Li3MoO3F3 (R3) by r2SCAN+SOC → average volume per atom 10.2 Å³/atom
Rb2AuAgSe2 (C2/m) by PBEsol → lowest zone-centre optic mode frequency (negative when imaginary) 19.41 cm-1, ⟨ε_∞⟩ 4.862, n_∞ (orientational average) 2.205
YTiMoIr2 (I-4m2) by r2SCAN → phonon-limited in-plane resistivity ρ_ab at 300 K 26.01 uOhm cm, phonon resistivity ρ_ph parallel to c at T = 300 K 40.12 uOhm cm, total EPC strength λ 0.436, electron MFP at 300 K 5.669 nm
Ru2Al3 (I4/mmm), +1.12% shear strain between [100] and [001] by v2-sregTM → density of states within about 0.2 eV of the Fermi energy 0.265 states/eV per atom
ZnAlBTe4 (I-4) by LDA → single-crystal elastic constant C33 67.81 GPa, single-crystal elastic constant C44 37.20 GPa, Poisson's ratio ν_H in the Hill approximation 0.277, aggregate compressional wave velocity V_P 3.781 km/s, transverse sound velocity v_t of the polycrystalline aggregate 2.100 km/s, Θ_D (elastic) 232.2 K
WTiRh6 (P-6m2) by r2SCAN → mass density 12.61 g/cm3, nearest-neighbor distance averaged over all atoms 2.684 Å, lattice parameter a 5.443 Å, c 4.360 Å, mean bond length between the Ti site and its 12 nearest neighbours 2.709 Å
SrSnSSe (P4/mmm), lattice fixed to that of SrPbSSe by MS0 → calculated band gap 0.26 eV
Ga3BN3As (P3m1) by AM05 → average volume per atom 12.6 Å³/atom
AgCuV2O4 (P-6m2) by SCAN+rVV10 (remark: doubtful: it includes the strain energy of another functional's geometry) → E_f -1.83 eV atom⁻¹
Li7O2Cl3 (I4/mmm), pressure: 6 GPa by HSE06+BSE → binding energy of the lowest zero-momentum exciton 0.764 eV, lowest bright exciton energy 6.204 eV, refractive index at λ = 589 nm from the Bethe–Salpeter equation 1.873
TiSiC2 (R3m), uniaxial strain ε = +1% along [0001] by PBEsol on HSE06 bands + SOC → directionally averaged hole mobility at 300 K 44.84 cm²/(V s), longitudinal hole mobility μ_h (along the stress, T = 300 K) 51.35 cm²/(V s), average μ_h normal to the stress axis at 300 K 41.58 cm²/(V s)
MoN2F4 (P-1), uniaxial strain ε = -1.6% along [100] by r2SCAN+rVV10 → net spin moment 0.29 μB per atom
PdNi3Si2 (P4mm) by MACE-MPA-0 (machine-learned potential) (remark: without LO-TO splitting) → highest phonon wavenumber at q = 0 (without LO–TO splitting) 435 cm-1
YTiHfIr2 (I-4m2) by PBEsol → bulk modulus 153 GPa
V2Ag2C (R-3m) by HSE06 (remark: without LO-TO splitting) → highest phonon wavenumber at q = 0 (without LO–TO splitting) 731 cm-1
SnIrF6 (R-3) by PBEsol → G_Hill 12.97 GPa, VRH-averaged elastic modulus E 31.20 GPa, single-crystal elastic constant C11 29.71 GPa, single-crystal elastic constant C12 1.83 GPa, single-crystal elastic constant C13 17.42 GPa, single-crystal elastic constant C33 41.75 GPa